Calculations on FeMnNb<sub>4</sub>Ta<sub>4</sub> (#65) with HSE06 (remark: doubtful: the cells may be in different spin or electronic states, so their differences needn't come from the stated change) yield an energy of mixing from Ta2Nb2Mn and Ta2Nb2Fe in the I4/mmm structure of 51.19 meV/atom.